DFT results

1. BaSrHf₂O₆ (space group P4/mmm), P4/mmm chemical order, 67% hetero-pairs: PBE total energy with respect to the P4/mmm configuration with 33% unlike-atom pairs 1.907 meV per atom
2. ScBa₂BiO₆ (space group P4/mmm), P4/mmm chemical order, 67% hetero-pairs: r2SCAN total energy with respect to the P4/mmm configuration with 33% unlike-atom pairs -24.54 meV per atom
3. Ba₂FeNbO₆ (space group P4/mmm), P4/mmm chemical order, 67% hetero-pairs: revTPSS (remark: doubtful: it includes the strain energy of another functional's geometry) total energy with respect to the P4/mmm configuration with 33% unlike-atom pairs -1.739 meV per atom